1. tetragonal Sc2MgCBi (P4/mmm): r2SCAN partial DOS of Sc 3d states at EF per eV and Sc atom 0.75, partial DOS of C 2p states at EF per eV and C atom 0.093, partial DOS of Bi 6s states at EF per eV and Bi atom 0.013, partial DOS of Bi 6p states at EF per eV and Bi atom 0.050
2. tetragonal intermetallic TiIr4Zn2Ga (P4/mmm): r2SCAN partial DOS of Ti 3d states at EF per eV and Ti atom 0.25, partial DOS of Ir 5d states at EF per eV and Ir atom 0.20, partial DOS of Zn 3d states at EF per eV and Zn atom 0.009, partial DOS of Ga 4s states at EF per eV and Ga atom 0.010, partial DOS of Ga 4p states at EF per eV and Ga atom 0.064
3. orthorhombic gadolinium cobalt germanide (GdCoGe) (Pnma): r2SCAN partial DOS of Gd 5d states at EF per eV and Gd atom 0.33, partial DOS of Gd 4f states at EF per eV and Gd atom 0.023, partial DOS of Co 3d states at EF per eV and Co atom 0.74, partial DOS of Ge 4s states at EF per eV and Ge atom 0.018, partial DOS of Ge 4p states at EF per eV and Ge atom 0.23
4. orthorhombic yttrium germanide (YGe2) (Cmcm): r2SCAN partial DOS of Y 4d states at EF per eV and Y atom 0.53, partial DOS of Ge 4s states at EF per eV and Ge atom 0.023, partial DOS of Ge 4p states at EF per eV and Ge atom 0.34